Calculated properties

We ran GGA-PBE on a neutral Si vacancy in C40 CrSi2 (space group P6222) (27-atom cell) (remark: doubtful: the moment doesn't fit the electron count, so bands are partly filled on this k-mesh) and found that its M_tot per cell is 3.555 μ_B and its largest on-site spin moment is 0.680 μ_B.